First-principles data

[PBEsol] Ba2AlAgO4 (P4/mmm) (remark: doubtful): effective mass of electrons = 1.41 m₀
[mBJ] Al2LaO6Sc (P4/mmm, no. 123): effective mass of electrons = 1.28 m₀
[r2SCAN] Ag2CaLa2Se6Sr (Pm, no. 6): effective mass of electrons = 0.49 m₀
[r²SCAN+D3(BJ)] C8H26Al2N4 (P-1, no. 2), +2% equibiaxial strain in (001), other strain components zero: effective mass of electrons = 1.18 m₀
[rev-vdW-DF2] H6N4NiO4 (C2/m, no. 12), pressurized to 4 GPa (remark: doubtful): effective mass of electrons = 1.62 m₀
[r²SCAN+D3(BJ)] ordered GaTe0.5Se0.5 (P3m1, no. 156), ordered, space group P3m1, 33% unlike pairs: effective mass of electrons = 0.15 m₀
[PBEsol] AuO3V (R-3, no. 148): effective mass of electrons = 2.04 m₀
[WC] BaCdSr2Te4 (P2/m, no. 10) (remark: doubtful): effective mass of electrons = 0.11 m₀
[PBEsol+U+D4] Ag2Cl6Pu (C2/m, no. 12) (remark: doubtful): effective mass of electrons = 4.50 m₀
[LDA] carbon dioxide (P42/mnm, no. 136): effective mass of electrons = 0.85 m₀
[HISS] tristrontium diarsenide (Fdd2, no. 43): effective mass of electrons = 0.23 m₀
[LDA] Mg8SeTe7 (Pmm2): effective mass of electrons = 0.18 m₀
[r2SCAN] STe2Zn3 (C222, no. 21): effective mass of electrons = 0.11 m₀
[r2SCAN] tetragonal barium molybdate(VI), [100] axis strained uniaxially by -1.5% (remark: doubtful): effective mass of electrons = 2.53 m₀
[r2SCAN] Sr12Si3GeO4 (Pm), -1.5% uniaxial strain along [001]: effective mass of electrons = 0.17 m₀
[PBEsol] AlAsHNa (P63mc, no. 186): effective mass of electrons = 0.33 m₀
[GLLB-SC] CF2Sc2 (R-3m, no. 166), sheared by +2.25% between the [11-20] and [0001] axes (remark: doubtful): effective mass of electrons = 0.76 m₀
[vdW-DF-C09] lanthanum gallium oxide (Pm-3m, no. 221): effective mass of electrons = 0.57 m₀
[PBEsol] SnGa4O7 (Pc): effective mass of electrons = 0.65 m₀
[mBJ] YbSbO4 (I41/amd): effective mass of electrons = 0.49 m₀
[r²SCAN+D3(BJ)] C7H3IN4 (P21, no. 4), pressurized to 3 GPa: effective mass of electrons = 3.47 m₀
[HISS] alpha-nickel(II) molybdate, +2.4% equibiaxial strain in (001), other strain components zero (remark: doubtful): effective mass of electrons = 3.63 m₀
[TASK] PbSSeZn (P63mc, no. 186): effective mass of electrons = 1.35 m₀
[vdW-DF] Cs3NbO4 (Imm2, no. 44), biaxial ε∥ = -0.75%, (001) plane: effective mass of electrons = 0.53 m₀
[PBEsol+SOC] Bi2O6U (P-3m1, no. 164), biaxial ε∥ = +2%, (0001) plane: effective mass of electrons = 8.11 m₀
[r²SCAN+D3(BJ)] ScBi3Se4Te2 (Cm): effective mass of electrons = 0.29 m₀
[LDA] H6InGaN2F6 (Cm), +2% biaxial strain in the (001) plane: effective mass of electrons = 0.56 m₀
[rVV10] C16H4F6P2S2 (P-1, no. 2): effective mass of electrons = 3.02 m₀
[LAK] Au3CuS2 (I41/amd, no. 141): effective mass of electrons = 0.23 m₀
[rev-vdW-DF2] As2S2Te (R3m, no. 160): effective mass of electrons = 0.22 m₀
[r2SCAN] AgAlCd2S4 (I-42m, no. 121): effective mass of electrons = 0.20 m₀
[MS2] SnTeSe4 (C2/m): effective mass of electrons = 0.31 m₀